bare Ru(0001) surface, one impact of a neutral 25 eV F atom, incidence: normal, aim offset: 0.1 Å from the highest Ru, impact parameters: 0.10 Å (Ru, top) and 1.48 Å (Ru, 2.0 Å below top), slab: 0 K / r2SCAN molecular dynamics (remark: not checked against measurements; one trajectory, not a mean) / reflected F kinetic energy 11.21 eV / retained energy fraction of reflected F 44.9 % / final polar angle of the scattered F atom relative to the surface normal 14 degrees / angle through which the reflected F projectile is deflected from its original direction 166 degrees